{"formula": "bond-breaking step that turns adsorbed SiH3CH3 into adsorbed SiH2CH3 plus hydrogen adatom on Ni/Si-terminated NiSi(111)", "xc": "rev-vdW-DF2", "remark": "not checked against measurements", "reaction energy (each species adsorbed separately) [eV]": -1.20}
{"formula": "clean RuO2(110) surface", "case": "reaction H2 → H* + H*, lateral cell area: 1.18 nm²", "xc": "r2SCAN+rVV10", "remark": "not checked against measurements; r2SCAN+rVV10's magnetism here may be an artefact", "reaction energy (from the separated reactants to the adsorbed products) [eV]": -1.10}